Calculated properties

| Compound | Space group | System | experiment | Method | Result |
|---|---|---|---|---|---|
| magnesium orthogermanate | #62 | - | density = 4.04 g/cm³ (olivine) | DFT-r2SCAN | ρ 4.05 g/cm^3; decomposition energy (negative if stable) 22 meV/atom; crystal binding energy relative to isolated atoms 5.20 eV/atom |
| Hf2Pt3Zn | P4mm | - | - | DFT-r2SCAN | net magnetic moment μ 0.00 μB/atom |
| La3BiO6 | #199 | - | - | a learned potential, on slabs that it relaxed and DFT didn't | ⟨γ⟩_Wulff (MLIP-relaxed slabs, not DFT-relaxed) 0.88 J/m2; relative area of the predominant {hkl} family on the equilibrium crystal shape (ECS), from MLIP-optimized slabs without DFT reoptimization 67 %; Wulff shape flatness (MLIP-relaxed slabs, no DFT relaxation) 1; elongation of the Wulff polyhedron based on surface slabs relaxed by a machine-learned force field instead of DFT 1; sphericity of the equilibrium crystal shape from slabs relaxed with a machine-learning potential rather than DFT 0.912 |
| Y16NiRu15O48 | P-1 | - | - | DFT-r2SCAN | modulus of rigidity 68 GPa; modulus of elasticity 184 GPa |
| Cs12Pb11GeBr24Cl12 | #8 | - | - | HSEsol | enthalpy of formation -1.45 eV/atom |
| Ba3Bi2RuO9 | P-3c1 | - | - | DFT-r2SCAN | enthalpy of formation -2.01 eV/atom |
| PtSnS | #29 | - | - | DFT-r2SCAN | compression modulus 126 GPa |
| Ca4Te3S | #215 | - | - | DFT-HSE06 | calculated smallest valence-to-conduction band separation at the same k-point 3.32 eV; calculated band gap including spin-orbit coupling 3.07 eV |
| anatase-type zirconium(IV) oxide | - | (100)-oriented surface | ZrO2 (monoclinic, P21/c): mean surface energy = 2.9 J/m² (surface enthalpy, hydrated surface, averaged over facets, calorimetry on nanoparticles) | DFT-r2SCAN | surface energy σ 1.07 J/m2 |
| Lu3Pd | #62 | (021)-oriented surface | - | DFT-r2SCAN | workfunction 3.38 eV |
| Sc5Ni4Si6 | Immm | (012) surface, no spin | - | DFT-r2SCAN | workfunction 3.86 eV |
| Zr15ReO32 | #1 | - | - | a learned potential, harmonic, on a structure that the potential relaxed and DFT didn't | frequency of the softest zone-centre optic mode with a machine-learning interatomic potential (negative when imaginary) 100 cm-1; highest Γ-point phonon frequency without LO-TO splitting (machine-learning potential) 794 cm-1; minimum phonon frequency over cell-doubling q-points with a machine-learned interatomic potential (negative values denote imaginary frequencies) 78 cm-1; imaginary soft-mode frequency from an ML potential (most negative value, 0 if none) 0 cm-1; highest phonon frequency from a machine-learned interatomic potential 815 cm-1; ⟨ωph⟩ (ML potential) 385 cm-1 |